First-principles data

Compound & Case & Method & Remark & Result \\
\hline
bare Ge(100), with buckled dimers (p(2×2)) & surface Ge atom (bonded to 3 Ge, and to F of the adsorbate; 0.4 Å below the adsorbate-free surface's top heavy atom) beside reacted SF4 (split into F2S (on Ge) and 2 × F (on Ge)), coverage 0.78 per nm² & r2SCAN on r2SCAN+rVV10 geometries & other products may be lower & ground-state q$_{Bader}$(Ge) 0.61 e; Bader charge on core-ionised Ge, counting the hole's positive charge 0.43 e \\
Cl on the Si site at the tetragonal MoSi$_2$(110)/TiN(001) coincidence interface & Γ = 1/1.06 atoms/nm², 6:12 interface supercell, twisted by 1.7°, TiN lattice strained 2.7% and -3.8% & r2SCAN meta-GGA & this method missed its lab check; an idealized interface, with no sites tried inside the TiN & Rice-Wang embrittlement energy per solute atom, signed negative for embrittlers and positive for cohesion enhancers, solute ending up on the TiN fracture surface -2.60 eV; change in Griffith work of interfacial separation due to the solute, per unit area, solute on the TiN free surface after cleavage -0.39 J/m2 \\